cassiterite (SnO<sub>2</sub>), vacancy on the tin sublattice (V<sub>Sn</sub>), charge -1, spin 1/2, about C1 symmetry, nucleus: O with 1 O at 1.31 Å and 1 Sn at 2.39 Å, part of the defect and with the most spin | PBEsol on HSE06 geometries (remark: the state is in doubt) | isotropic ¹⁷O hyperfine constant A<sub>iso</sub> -28.3 MHz | anisotropic part b of the ¹⁷O hyperfine interaction (A∥ = a<sub>iso</sub> + 2b) -88.8 MHz | ¹⁷O NQCC 14.5 MHz | spin-up minus spin-down electron count in the atom's Voronoi cell 0.528 electrons
oxygen vacancy in amorphous In–Ga–Zn–O (In:Ga:Zn = 1:3:6), independent structural model 3 with 154 atoms | HSE06 (relaxed in HSE06) + transition-state theory with r2SCAN prefactors (remark: a learned potential made the glass; not checked against measurements) | Arrhenius activation energy of the defect diffusivity (q = +2, 100–400 °C) 1.52 eV | log10 D<sub>0</sub> (cm²/s), q = +2, 100–400 °C -1.0
bare NiSi (010) substrate (Pnma axes, b < a, c), surface Ni atom (bonded to 4 Si, and to Al of the adsorbate; 0.1 Å below the adsorbate-free surface's top heavy atom) beside reacted AlMe2(OiPr) (split into C4H10AlO (on Ni and Si) and CH3 (on Si)), coverage = 0.44/nm2 | RPBE ΔSCF on r2SCAN+rVV10 geometries (remark: its lab check passed, but had no case like this; the thin slab distorts; the surface is metastable, as it has a lower form; other products may be lower) | Ni 2p3/2 core-level shift with respect to the substrate line -0.45 eV
wurtzite-structure AlN with 25% of its cation sites occupied by Yb, zero stress, one Al<sub>36</sub>Yb<sub>12</sub>N<sub>48</sub> special quasirandom structure (SQS) | hybrid DFT (HSE06) (remark: not checked against measurements) | lattice parameter a 3.273 Å | c-axis lattice constant 5.087 Å
H-covered Ge(110) surface, apart from the reacting sites, reaction SiHCl3(g) → SiHCl2* + Cl* (dissociative adsorption) at two bonded surface atoms (bare Ge and bare Ge), lateral cell area of 1.36 nm² | r2SCAN+rVV10 | R(Si-Ge) in the transition-state geometry, new bond 2.78 Å | R(Cl-Ge) in the transition-state geometry, new bond 2.53 Å | d(Si–Cl) at the TS (bond cleaved) 2.23 Å | lower bound on the magnitude of the imaginary frequency at the transition state 74 cm^-1
amorphous In-Ga-Zn oxide (In:Ga:Zn = 1:2:1), O atom (bonded to 1 In and 2 Ga; 2.60 Å from the defect) at an O vacancy holding one H (charge -1; as H on metal; the missing O was bonded to 1 In and 2 Ga; nearest metals In at 1.6 Å, Ga at 1.7 Å, Ga at 2.0 Å, Zn at 3.4 Å and In at 3.8 Å) | DFT (r2SCAN) (remark: such values missed their lab check; a learned potential made the glass; metals trap two of the electrons, and in HSE06 such forms are almost never as stable as charge +1) | ¹⁷O NMR quadrupolar coupling parameter C_Q 4.57 MHz | η<sub>Q</sub> 0.31
one Ag atom adsorbed on the bare (0001) surface of α-Al<sub>2</sub>O<sub>3</sub> | transition-state theory on rev-vdW-DF2 (remark: the same calculation in r2SCAN+rVV10 missed its lab check on barriers; the prefactor is assumed, and may be tenfold off) | Γ<sub>hop</sub> per path in the easiest direction at 25 °C 1.3e+11 s⁻¹ | Γ<sub>hop</sub> per path in the easiest direction at 100 °C 3.5e+11 s⁻¹
tetragonal (P42/nmc) ZrO2 with Si on 12.5% of the cation sites, stress-free, one quasi-random Zr28Si4O64 cell | HSE06 on r2SCAN+rVV10 geometries (remark: not checked against measurements; the tetragonal cell is distorted, and is tetragonal only on average) | computed energy band gap (counting any defect levels) 5.59 eV